Calculated properties

TM run on WCo2Cu (I4/mmm) finished: density of states within about 0.2 eV of the Fermi level = 0.551 states/eV per atom, mean Fermi velocity = 3.943 10⁵ m/s
PBEsol+SOC run on Nb2MoRu (P4/mmm) finished: density of states within about 0.2 eV of the Fermi level = 0.496 states/eV per atom
DFT (PBEsol) run on WGa8 (I4/mmm) finished: density of states within about 0.2 eV of the Fermi level = 0.477 states/eV per atom
AM05 run on MnFe2Co2 (Fmm2), +3.38% shear strain between [010] and [001] finished: density of states within about 0.2 eV of the Fermi level = 1.367 states/eV per atom, spin polarisation near the Fermi level = -9.01 %, largest spin moment on one atom = 2.520 μB